the aqueous cleavage of the Si-O bond of Si(OH)3-OSi(OH)2F (a cluster model of SiO2) by H3PO4, 3 further explicit waters, etchant at 1 mol/L, associative path by ωB97M-V/SMD//B3LYP-D4 (remark: this method missed its lab check) → Δ‡G at 25 °C (greatest increase from the reactants or any preceding local minimum) 72.0 kJ/mol, log10 of the pseudo-first-order Eyring rate constant per bond in s⁻¹ at 25 °C and 1 mol/L etchant 0.2, common logarithm of the per-bond second-order rate constant k2 in L mol⁻¹ s⁻¹ (Eyring theory, 25 °C, infinite dilution) 0.2
solid Zr(C13H14)(OMe)(Me) (C13H14 has SMILES CC(C)(c1ccc[cH-]1)c1ccc[cH-]1), P21/c molecular crystal with 4 formula units in the primitive unit cell by PBE0-D4//rev-vdW-DF2 (remark: the same calculation in rev-vdW-DF2 missed its lab check on differences between like compounds; melting and decomposition are ignored; this method overstates metal-organics' vapor pressures, on average over tenfold) → vapour pressure at 25 °C expressed as log₁₀(p/Pa) 1.5, vapour pressure at 50 °C expressed as log₁₀(p/Pa) 2.7, vapour pressure at 100 °C expressed as log₁₀(p/Pa) 4.6, vapour pressure at 150 °C expressed as log₁₀(p/Pa) 6.0, equilibrium sublimation temperature at p = 1 Torr 311 K